Simulation summary

Task: estimate the DFT-r2SCAN result for GaTaZr (space group #69).
Answer: mean Bader charge (Zr) 1.16 e, mean Bader charge (Ta) 0.14 e and mean Bader charge (Ga) -1.30 e

Q: What does DFT-r2SCAN give for NiCoTiSi (space group #216)?
A: The mean Bader charge (Ti) is 1.39 e, the mean Bader charge (Co) is -0.55 e, the mean Bader charge (Ni) is -0.60 e and the mean Bader charge (Si) is -0.24 e.

Task: estimate the DFT-r2SCAN result for Zn<sub>2</sub>Pd<sub>8</sub>Mg (space group #12).
Answer: mean Bader charge (Mg) 1.61 e, mean Bader charge (Pd) -0.34 e and mean Bader charge (Zn) 0.54 e

Q: What does DFT-r2SCAN give for Al<sub>2</sub>CrTi<sub>3</sub> (space group #65)?
A: The mean Bader charge (Ti) is 0.92 e, the mean Bader charge (Cr) is -1.05 e and the mean Bader charge (Al) is -0.86 e.